Computed values

CaCd2Sb2 (P-3m1), holes by r2SCAN + spin-orbit coupling (remark: The undoped crystal's own electrons and holes change the coefficient by 10 μV/K or more up to 10¹⁸ per cm³ at 600 K and up to 10¹⁹ at 900 K, and the second set's often at heavier doping and lower temperature too. Those values, of which some even have their sign reversed, hang on the gap, and on giving electrons and holes the same relaxation time. r2SCAN usually makes a gap too narrow. HSE06 gives these bands a gap of 0.56 eV) -> thermopower at 600 K for a doping level of 1e+18 cm⁻³ 183 uV/K, thermopower at 600 K for a doping level of 1e+19 cm⁻³ 274 uV/K, thermopower at 600 K for a doping level of 1e+20 cm⁻³ 141 uV/K
tetragonal AgCd₂GaSe₄ (I-42m), electrons by HSE06 + spin-orbit coupling -> thermopower at 600 K for a doping level of 1e+18 cm⁻³ -314 uV/K, thermopower at 600 K for a doping level of 1e+19 cm⁻³ -138 uV/K, thermopower at 600 K for a doping level of 1e+20 cm⁻³ -43 uV/K